Computed values

* Sb2TeSe2 [R3m]: rev-vdW-DF2 energy of formation -0.22 eV/atom
* rhombohedral Ba2PdTe [R-3m]: r²SCAN+rVV10, harmonic lowest optical phonon at Γ (negative if imaginary) by r2SCAN 62 cm⁻¹, highest phonon at Γ without the LO shift by r2SCAN 115 cm⁻¹, lowest phonon among the waves that double the cell (negative if imaginary) by r2SCAN 35 cm⁻¹, most imaginary phonon (negative, or 0 if there is none) by r2SCAN 0 cm⁻¹, top of the phonon spectrum by r2SCAN 139 cm⁻¹, mean phonon frequency by r2SCAN 74 cm⁻¹